Calculated properties

We ran LDA on CuO (copper(II) oxide) (space group Cmcm) (at 1 gigapascals) and found that its D(E) averaged from about 0.4 eV below to about 0.4 eV above E$_{F}$ is 0.839 states/eV per atom and its enthalpy with the P63/mmc phase taken as zero is -33.65 meV/atom.
When GaBP2 (space group P3m1) is calculated with PET-OMat-S (machine-learned potential) (remark: without LO-TO splitting), the highest phonon wavenumber at q = 0 (without LO–TO splitting) is 684 1/cm.
We ran PBE on the potassium barium iodide KBaI$_{3}$ (space group Pnma) and found that its orientationally averaged effective hole mass (harmonic average) is 1.122 mₑ and its energy relative to the P4/mbm phase is -57.98 meV/atom.
We ran PBEsol on L10 NiFe (space group P4/mmm) (uniaxial [001] strain of +1.6%) and found that its a is 2.453 Å, its length of lattice vector c is 3.590 Å, its mass per unit volume is 8.803 g/cm3, its mean nearest-neighbor separation is 2.453 Å, its min. Fe–1NN distance is 2.453 Å and its d$_{max}$ from Fe to its first coordination shell is 2.496 Å. As measured, unstrained NiFe (tetrataenite, P4/mmm) has a = 2.533, c = 3.582 Å (X-ray diffraction) and a density of 8.28 g/cm³.
We ran PBEsol on LaSb$_{5}$O$_{12}$ (space group R$\bar{3}$m) (under biaxial strain of +0.5% in the (0001) plane) and found that its strain perpendicular to the (0001) plane is -0.330 %.
When CoGe (cobalt monogermanide) (space group Pm$\bar{3}$m) is calculated with PBEsol, the bulk modulus B$_{0}$ is 174 GPa.
When Co2SnSi (space group Imm2) (-1% biaxial strain in the (100) plane) is calculated with r2SCAN, the D(E) averaged from about 0.4 eV below to about 0.4 eV above E$_{F}$ is 0.538 states/eV per atom.
When TiVCN (space group P4/mmm) (uniaxial [001] strain of +1%) is calculated with CHGNet 0.3.0 (machine-learned potential), the E(ε) − E(0) is 0.598 meV/atom and the uniaxial stress (+ tensile, − compressive) is 1.741 GPa.
We ran PET-OMat-S (machine-learned potential) on the hafnium tungsten molybdenum nitride HfW$_{2}$Mo$_{3}$N$_{6}$ (space group P$\bar{3}$m1) (at 6 gigapascals) and found that its average volume per atom is 10.2 A^3/atom.
We ran PBEsol on ordered PbS$_{0.5}$Se$_{0.5}$ (space group P4/nmm) (under biaxial strain of +0.75% in the (001) plane) (remark: doubtful: the gap is so narrow that the bands may be inverted) and found that its conduction-band effective mass is 0.11 mₑ.
When Al$_{8}$P$_{2}$N$_{3}$Sb$_{3}$ (space group P3m1) is calculated with MACE-MPA-0 (machine-learned potential), the average volume per atom is 18.7 A^3/atom.
When the tungsten molybdenum oxide W$_{2}$MoO$_{9}$ (space group Cmmm) (+2.4% uniaxial deformation along [010], cell otherwise fixed) is calculated with HSE06@PBE, the calculated band-gap energy is 1.82 eV.
When ordered In$_{0.5}$Ga$_{0.5}$Sb$_{0.75}$P$_{0.25}$ (space group R3m) (uniaxial [11$\bar{2}$0] strain of +1.5%) is calculated with r2SCAN+D4, the average volume per atom is 29.5 A^3/atom.
When the tungsten nitride W$_{4}$N$_{3}$ (space group I4/mmm) (in the unit cell of Nb$_{4}$N$_{3}$) is calculated with PBE, the D(E) averaged from about 0.2 eV below to about 0.2 eV above E$_{F}$ is 0.858 states/eV per atom.
When K$_{2}$PtH$_{6}$ (potassium hexahydridoplatinate) (space group Fm$\bar{3}$m) (under biaxial strain of +1.2% in the (110) plane) is calculated with PET-OMat-S (machine-learned potential), the E(ε) − E(0) is 0.410 meV/atom and the mean in-plane stress (negative in compression) is 0.354 GPa.
We ran LDA on ordered In$_{0.25}$Ga$_{0.375}$Al$_{0.375}$N (space group Pm) and found that its conduction-band effective mass is 0.19 mₑ.
We ran PBE on NiAs-type magnesium selenide (space group P6$_{3}$/mmc) and found that its E$_{f}$ is -1.23 eV/atom. Experimentally, MgSe (phase not stated) has a formation enthalpy of -272.9 kJ/mol.
When TaSiCSn (space group P3m1) is calculated with RPBE, the calculated band-gap energy is 0.00 eV.
We ran PBE on CsAgH4SO5 (space group Cm) and found that its orientationally averaged effective hole mass (harmonic average) is 4.949 mₑ.
When ordered Ga$_{0.5}$Al$_{0.5}$N (space group P4/mmm) (under biaxial strain of -1.6% in the (001) plane) is calculated with SevenNet-0 (machine-learned potential), the E(ε) − E(0) is 3.376 meV/atom and the mean in-plane stress (negative in compression) is -3.738 GPa.
We ran PBE on ordered In$_{0.5}$Ga$_{0.5}$N (space group P3m1) (under biaxial strain of +1% in the (10$\bar{1}$0) plane) and found that its E(ε) − E(0) is 2.212 meV/atom and its mean in-plane stress (negative in compression) is 2.668 GPa.
We ran PBEsol on the titanium palladium cobalt silicide TiPdCo$_{2}$Si$_{4}$ (space group Pm) (at 8 gigapascals) and found that its average volume per atom is 12.1 A^3/atom.
We ran rev-vdW-DF2 on ordered GeS$_{0.5}$Se$_{0.5}$ (space group P2$_{1}$/m) (+1.5% uniaxial deformation along [010], cell otherwise fixed) (remark: doubtful) and found that its conduction-band effective mass is 0.26 mₑ.
When the titanium molybdenum nitride TiMoN$_{2}$ (space group P$\bar{6}$m2) (at 3 gigapascals) is calculated with PET-OMat-S (machine-learned potential), the lowest zone-centre optic mode frequency (negative when imaginary) is 242.2 1/cm.
When the cadmium lead selenide CdPbSe$_{2}$ (space group P4/mmm) (at 4 gigapascals) is calculated with PBE, the calculated band-gap energy is 0.00 eV.
When the sodium lanthanum vanadium oxide Na$_{2}$La$_{2}$V$_{3}$O$_{10}$ (space group I4/mmm) is calculated with r2SCAN, the largest local magnetic moment (spin contribution) is 0.990 Bohr magnetons.
We ran PBE on the cesium yttrium oxide CsYO$_{2}$ (space group P4mm) (remark: doubtful: it relaxed to a cell whose proportions differ from the given one's by over 8%) and found that its average volume per atom is 23.8 A^3/atom.
We ran PBE on the indium aluminum oxide InAlO$_{3}$ (space group R3m) (uniaxial [0001] strain of +1.6%) and found that its E(ε) − E(0) is 1.970 meV/atom and its uniaxial stress (+ tensile, − compressive) is 3.713 GPa.
When the Au-Cu-In compound Au$_{2}$CuIn (space group P4/mmm) is calculated with MS2, the calculated band-gap energy is 0.00 eV.
When ordered SrHf$_{0.5}$Ti$_{0.5}$O$_{3}$ (space group Amm2) (uniaxial [010] strain of -1.5%) is calculated with MACE-MPA-0 (machine-learned potential), the average volume per atom is 13.3 A^3/atom.
We ran r2SCAN on In4PSb3 (space group P3m1) (-0.8% biaxial strain in the (0001) plane) and found that its calculated band-gap energy is 0.00 eV.
We ran SevenNet-l3i5+D3(BJ) (machine-learned potential) on BaCdOS (space group R3m) (remark: without LO-TO splitting) and found that its highest phonon wavenumber at q = 0 (without LO–TO splitting) is 312 1/cm.